Ni(PF3)3⁺ + PF3 + 2e⁻ channel in electron ionization of gas-phase Ni(PF3)4 / PBE0-D3(BJ)//ωB97X-D3(BJ) (remark: not checked against measurements; the double hybrid and the other functionals disagree) / thermochemical threshold energy at 0 K: 9.33 eV
gas-phase dissociative ionization e⁻ + WPhF5 → WF5⁺ + Ph + 2 e⁻ / B2GP-PLYP-D3(BJ)//ωB97X-D3(BJ) (remark: not checked against measurements) / thermochemical threshold energy at 0 K: 11.67 eV
gas-phase ion-pair formation e⁻ + AlF3(py) → AlF2(py)⁺ + F⁻ + e⁻, py: pyridine / ωB97M-V//ωB97X-D3(BJ) (remark: not checked against measurements) / thermochemical threshold energy at 0 K: 9.31 eV
gas-phase dissociative ionization e⁻ + SiMe3(O2CH) → SiMe3⁺ + O2CH + 2 e⁻ / CCSD(T)//ωB97X-D3(BJ) (remark: not checked against measurements) / thermochemical threshold energy at 0 K: 11.77 eV
the gas-phase dissociative electron attachment e⁻ + InBr3(PMe3) → InBr3⁻ + PMe3 / ωB97M-V//ωB97X-D3(BJ) (remark: not checked against measurements) / thermochemical threshold energy at 0 K: -1.00 eV
gas-phase dissociative ionization e⁻ + BH(NHMe)2 → B(NHMe)2 + H⁺ + 2 e⁻ / PBE0-D3(BJ)//ωB97X-D3(BJ) (remark: not checked against measurements) / thermochemical threshold energy at 0 K: 18.02 eV
gas-phase dissociative electron attachment e⁻ + HfCpCl3 → HfCl3 + Cp⁻ / r²SCAN-D4//ωB97X-D3(BJ) (remark: not checked against measurements) / thermochemical threshold energy at 0 K: 2.62 eV
ZnCl(C2H4)⁺ formation from gas-phase ZnCl2(C2H4) (e⁻ + ZnCl2(C2H4) → ZnCl(C2H4)⁺ + Cl + 2e⁻) / ωB97M-V//ωB97X-D3(BJ) (remark: not checked against measurements) / thermochemical threshold energy at 0 K: 11.04 eV
gas-phase dissociative ionization e⁻ + GeCl3(dmp) → GeCl3⁺ + dmp + 2 e⁻, dmp: 3-dimethylaminopropyl / ωB97M-V//ωB97X-D3(BJ) (remark: not checked against measurements) / thermochemical threshold energy at 0 K: 11.90 eV
electron-impact ion-pair formation from gas-phase MgI2 giving MgI⁺ and I⁻ / r²SCAN-D4//ωB97X-D3(BJ) (remark: not checked against measurements) / thermochemical threshold energy at 0 K: 7.86 eV
dissociative attachment process e + AsO2F → F + AsO2⁻ in the gas phase / PBE0-D3(BJ)//ωB97X-D3(BJ) (remark: not checked against measurements) / thermochemical threshold energy at 0 K: 0.33 eV
dissociative attachment process e + MgH(OH) → H⁻ + Mg(OH) in the gas phase / ωB97M-V//ωB97X-D3(BJ) (remark: not checked against measurements) / thermochemical threshold energy at 0 K: 2.32 eV
dissociative attachment process e + PbOF → O + PbF⁻ in the gas phase / ωB97M-V//ωB97X-D3(BJ) (remark: not checked against measurements) / thermochemical threshold energy at 0 K: 1.77 eV
the gas-phase dissociative ionization e⁻ + Ni(OH) → Ni + OH⁺ + 2 e⁻ / PBE0-D3(BJ)//ωB97X-D3(BJ) (remark: not checked against measurements; the double hybrid and the other functionals disagree) / thermochemical threshold energy at 0 K: 16.19 eV
NH2⁻ formation from gaseous TiCl(NH2) by electron-induced ion-pair dissociation, leaving TiCl⁺ / CCSD(T)//ωB97X-D3(BJ) (remark: not checked against measurements) / thermochemical threshold energy at 0 K: 10.48 eV
gas-phase dissociative ionization e⁻ + MoO2(OMe) → MoO2⁺ + OCH3 + 2 e⁻ / CCSD(T)//ωB97X-D3(BJ) (remark: not checked against measurements; some of this molecule's thresholds have a large triples correction) / thermochemical threshold energy at 0 K: 13.01 eV